Simulation summary

1. PdPt₂Au (P4/mmm, no. 123): DFT-r2SCAN calculated band gap 0.00 eV
2. MnFe₂O₄ (R3m, no. 160): r2SCAN+U+rVV10 rigidity modulus 43 GPa, Young's modulus of elasticity 115 GPa
3. FeReF7 (P21): r2SCAN+U+rVV10 density 5.21 g/cm³, energy relative to competing phases 14 meV/atom
4. spinel MgSc₂Se₄ (Fd-3m, no. 227): DFT-r2SCAN ΔHf -1.83 eV atom⁻¹
5. YCr (Pm-3m, no. 221), spin polarisation off: DFT-r2SCAN ΔHf 1.17 eV atom⁻¹
6. Fe₈O₉(OH)₆ (P1, no. 1): r2SCAN+U+rVV10 calculated smallest direct gap 2.06 eV
7. PtTiTe₂ (P3m1, no. 156): r2SCAN+rVV10 magnetization M 0.00 μB per atom
8. Co₂InAlO₆ (C2, no. 5): r2SCAN+U atomic volume 10.4 A^3/atom
9. NdCoSi (I4₁md, no. 109): DFT-r2SCAN energy by which the lowest altermagnetic ordering is favored over its best non-AM competitor 0.0 meV per magnetic atom
10. YMoN₂ (Pnma, no. 62): DFT-r2SCAN magnetization M 0.00 μB per atom
11. Cu₂VS₂ (P-3m1, no. 164): r2SCAN+rVV10 maximum magnetic moment on an individual atom 2.42 μ_B, magnetisation μ0M 0.00 T, energy of the lowest non-ferromagnetic order relative to the ferromagnetic state -14 meV per magnetic atom
12. Ti2TaB6 (P6/mmm): DFT-r2SCAN bulk modulus K 281 GPa